r²SCAN with HSE06 band edges gives a lanthanum-for-barium substitution in BaSiN₂ (No. 64) (remark: further charges may be stable) a unpaired electrons (charge +1) of 0.00 and a unpaired electrons (charge 0) of 1.
r²SCAN+rVV10 with HSE06 band edges gives Zr on Sc's site in ScVTe2O8 (P21/c) (remark: further charges may be stable) a unpaired electrons (charge +1) of 0.00 and a unpaired electrons (charge 0) of 1.
r²SCAN with HSE06 band edges predicts that a hydrogen interstitial in double perovskite Sr₂CaMoO₆ (remark: further charges may be stable) has a unpaired electrons (charge +1) of 0.00 and a unpaired electrons (charge 0) of 1.
r²SCAN with HSE06 band edges predicts that silver on the cadmium site in Ag₂CdO₄ (No. 88) has a unpaired electrons (charge +1) of 0.00, a unpaired electrons (charge 0) of 1 and a unpaired electrons (charge -1) of 0.00.